CCCC on Ir(111) was studied in rev-vdW-DF2, where its total net Bader charge summed over the adsorbate atoms equals -0.76 e, its change in work function due to adsorption of one adsorbate per 1.03 nm² equals -0.32 eV and its highest unscaled harmonic adsorbate frequency ω_max equals 1732 cm⁻¹.
SiH4 adsorbed on dried amorphous SiO2, with strained, exposed Si and 1.4 free OH per nm² (coverage 0.69 per nm², intact) was studied in r2SCAN+rVV10 (remark: one small patch, and a learned potential made the glass; the surface is metastable, as it has a lower form; at best metastable, as a reacted form is lower in r2SCAN+rVV10), where its q_ads (Bader, net) equals 0.01 e and its change in vacuum level on adsorption equals 0.10 eV.
CHOH adsorbed on Ru(0001) was studied in rev-vdW-DF2 (remark: some starts fell apart, so it may be short-lived), where its total net Bader charge summed over the adsorbate atoms equals -0.39 e, its change in work function due to adsorption of one adsorbate per 1.02 nm² equals -0.42 eV and its highest unscaled harmonic adsorbate frequency ω_max equals 3504 cm⁻¹.
Within rev-vdW-DF2, COOH adsorbed on ethylbenzene-precovered Mo(110) (1.7 PhEt/nm²) (1.75 nm² cell, PhEt: ethylbenzene) (remark: the search may have missed a lower arrangement of the layer) is found to have a total net Bader charge summed over the adsorbate atoms of -0.98 e, a work-function difference between the surface with and without the adsorbate of 0.09 eV and a highest unscaled harmonic adsorbate frequency ω_max of 3512 cm⁻¹.
Within r2SCAN+rVV10, MgCp2 adsorbed on bare Rh(111) (non-dissociative adsorption, θ = 1.01 nm⁻²) (remark: partly dissociated, with a bond stretched by over 18%; at best metastable, as a reacted form is lower in r2SCAN+rVV10) is found to have a q_ads (Bader, net) of 0.59 e and a ΔΦ_ads of -1.37 eV.